Simulation summary

* HgTe, (110) film, about 12 Å thick, with S for the outermost Te: HSE06@PBE electron affinity 5.08 eV
* SnGeO4(1 1 0) slab (I4_1md), 4.6 Å film: HSE06@PBE electron affinity 5.85 eV
* MoTe2, 2D slab: PBEsol electron affinity 3.86 eV
* WSSe, neutral Se-on-S antisite in a sheet, under -1% of biaxial strain in its plane, 36-atom cell: LDA (remark: doubtful) electron affinity 3.61 eV
* vacancy-ordered double perovskite Cs2PbCl6 (Fm-3m), (110) surface, 7.7 Å film: HSE06@PBE electron affinity 5.54 eV
* SiGe (Amm2), (010) surface, 13.9 Å film, hydrogen-capped: r²SCAN electron affinity 3.48 eV
* ScAlN2(0 1 0) slab (Pna2_1), 10.3 Å film: HSE06 electron affinity 1.67 eV
* In2NAs (P3m1), (11-20) surface, 3.9 Å film: PBE electron affinity 3.80 eV
* HfGeTe4 (Cmc21), (110) surface, 3.8 Å film: HSE06@PBE electron affinity 3.43 eV
* In3PAsSb(1 0 0) slab (Imm2), 6.5 Å film: PBEsol electron affinity 4.60 eV
* Cd2SSe(11-20) slab (P3m1), 6.4 Å film: revPBE+D3(BJ) electron affinity 3.91 eV
* KNaSe(0 0 1) slab (Pnma), 8.8 Å film: HSE06@PBE electron affinity 1.41 eV
* zincblende GaAs(1 1 0) slab, 4.0 Å film: PBEsol+D3(BJ) electron affinity 3.74 eV [experimental value: electron affinity = 4.07 eV (single crystal, (110) face, photoelectric threshold minus gap)]
* ZnSnI4Br2, 2D slab: PBE electron affinity 5.07 eV
* CaTa2O6 (P42/mnm), (100) surface, 7.4 Å film: PBE electron affinity 4.46 eV
* SbBr3 (R-3), sheet, 3 layers: PBE+D3(BJ) electron affinity 4.21 eV